Compound & System & Method & Remark & Result \\
\hline
bare Ir(111) & surface Ir atom (bonded to 9 Ir, and to C and Co of the adsorbate; 0.2 Å above the adsorbate-free surface's top heavy atom) beside intact adsorbed CoCp2, coverage 0.98 per nm² & r²SCAN on r²SCAN+rVV10 geometries & partly dissociated, with a bond stretched by over 18% & ground-state Bader charge of Ir -0.03 e; net Bader charge of the core-ionized iridium atom, core-hole charge included -0.19 e \\
one Ir atom on free-standing monolayer 1H-MoS2 with two neighbouring S vacancies in the upper face & where it lands from below & r²SCAN+rVV10 & - & Bader charge of Ir 0.21 e; m$_{Hirshfeld}$(Ir) 0.56 Bohr magnetons; total magnetization 1 Bohr magnetons; closest Ir–S distance 2.21 Å; closest Ir–Mo distance 2.66 Å \\